Simulation summary

BiO6SbSr2 [No. 148] by SevenNet-l3i5 (machine-learned potential) -> incompressibility 119 GPa
SSeTe2Zr2 [No. 44] by DFT (PBEsol) -> incompressibility 35 GPa
Al6ScTi [No. 225] by PET-OMAD-S (machine-learned potential) -> incompressibility 92 GPa
AsGa2InSb2 [No. 44] by DFT (PBEsol) -> incompressibility 53 GPa